DFT results

CrVO4-type indium phosphate / r²SCAN / lowest q = 0 optical phonon frequency ν_opt (minus sign if imaginary): 80.41 1/cm / direction-averaged optical dielectric constant: 3.086 / orientationally averaged refractive index in the long-wavelength limit: 1.757 [experimental value: refractive index = 1.608 (orthorhombic, least principal value)]
Sc₄Se₃SCl₄ (Fmm2, No. 42), -2% biaxial strain in the (001) plane / r2SCAN+D3(BJ) / lowest q = 0 optical phonon frequency ν_opt (minus sign if imaginary): 83.21 1/cm